Computed values

| crystal | space group | system | method | remark | result |
|---|---|---|---|---|---|
| orthorhombic Cs₂Li₂Te₄Ti | C222 | - | LDA | doubtful | average electronic part of the relative permittivity 5.062; directionally averaged long-wavelength refractive index 2.250 |
| orthorhombic AuCa₂Pt | Amm2 | - | r2SCAN | - | mean density of states in a window of roughly ±0.2 eV centred on E_F 0.339 states/eV per atom; mean Fermi speed 6.621 10⁵ m/s |
| cubic CaMg₃Te₄ | Pm3̄m | - | PET-OMAD-S (machine-learned potential) | - | atomic volume 27.2 A^3/atom |
| tetragonal FeNiPt | I4mm | +2.4% (110) biaxial strain | r2SCAN | - | out-of-plane strain ε_⊥ for the (110) orientation -3.054 % |